First-principles data

1. NbMo3S4Se4 [P-6m2], I substituting for Se (next to 3 Nb), 1 in 16: r2SCAN+rVV10 N(E) within ~0.4 eV of E_F 0.176 states/eV per atom
2. GaY6Te5 [C2/m], neutral yttrium vacancy (site 2 of 2), 36 atoms/cell: LDA N(E) within ~0.4 eV of E_F 0.399 states/eV per atom
3. Nb2Ta4HfC7 [C2/m]: r2SCAN+D3(BJ)-ATM N(E) within ~0.4 eV of E_F 0.294 states/eV per atom
4. D019 Co3Mo, tungsten on the molybdenum site, 1 out of 6: r2SCAN N(E) within ~0.4 eV of E_F 0.692 states/eV per atom, DOS spin polarization near E_F 0.65 %, net magnetic moment of the simulation cell (spin only) 11.55 μB, largest local spin magnetic moment μ_spin 0.831 μB